[PET-OMat-S (machine-learned potential)] RuCo3Si4 in R3, +4.5% shear strain between [0001] and [1-100]: elastic strain energy = 7.665 meV atom⁻¹, τ = 4.782 GPa
[rVV10] Ca3Ag3AsP2 in P-62m, #189, P-62m-ordered, unlike-pair fraction 44% (remark: doubtful: it includes the strain energy of another functional's geometry): energy measured from that of the P-62m ordering with an unlike-pair fraction of 67% = 6.578 meV atom⁻¹
[r2SCAN] YSc2InN4 in Pmm2, #25, +2% biaxial (001) strain at constant perpendicular cell length: theoretical minimum direct band gap = 1.163 eV
[r2SCAN] HGaO2 in P213, #198 (remark: doubtful: it includes the strain energy of another functional's geometry): E − E(Pmn21) = 102.9 meV atom⁻¹
[PBE+D3(BJ)] γ-trigermanium tetranitride, (001)-plane biaxial strain: -1.5%: theoretical minimum direct band gap = 2.041 eV
[PBEsol] TaCrP8 in C2, #5, (001)-plane biaxial strain: -1%: first-shell P bond distance (max.) = 2.472 Å, strain along the (001) plane normal = 0.370 %
[GFN1-xTB (tight binding)] Pb6HgZnTe8 in P2/m: isotropic shear modulus μ (Hill approximation) = 32.34 GPa, VRH-averaged elastic modulus E = 85.75 GPa
[MEAM (force field)] B2 NiTi in Pm-3m, #221: isotropic shear modulus μ (Hill approximation) = 56.84 GPa, VRH-averaged elastic modulus E = 150.5 GPa, elastic constant C11 = 186.8 GPa, elastic constant C12 = 120.1 GPa, elastic constant C44 = 81.27 GPa, ν (Hill average) = 0.324; vs experimental value: Young's modulus = 83 GPa (austenite, approximate value), C11 = 180 GPa (B2), C12 = 150 GPa (B2), C44 = 40 GPa (B2), Poisson's ratio = 0.33 (austenite, typical value for wire); NiTi (phase not stated): shear modulus = 27 GPa (parent (austenite) phase)
[rev-vdW-DF2] InBN2 in P3m1, #156: average volume per atom = 13.0 Å^3/atom
[PBE] Sr2MgWO6 in I4/m, +1% uniaxial strain along [001], other dimensions held (remark: doubtful): directional harmonic mean hole mass ⟨1/mh*⟩⁻¹ = 1.967 m₀
[MACE-MPA-0 (machine-learned potential)] Nb2GeAs in P63/mmc, #194 (remark: doubtful: it relaxed to a cell whose proportions differ from the given one's by over 8%): bulk modulus B = 141 GPa
[revPBE+D3(BJ)] PbGeAs2 in R3m, #160 (remark: without LO-TO splitting): ω_max(Γ) = 299 cm-1